Crystal, System, Method, Remark, Ground-state Bader charge of F [e], "Final-state partial charge on F from Bader analysis, including the charge of the core hole [e]", Adsorbate Bader electron gain in the core-hole state (overstates charge transfer), Initial-state ΔBE(F 1s) range across like atoms (max − min) [eV]
bare monoclinic-phase HfO2 (001) substrate, "F atom (bonded to C, and to Hf of the surface; one of 2 alike) of intact adsorbed CHF3, coverage 0.95 per nm²", r2SCAN on r2SCAN+rVV10 geometries, "the surface is metastable, as it has a lower form; a bond of the surface opens", -0.67, 0.04, 0.10, 0.18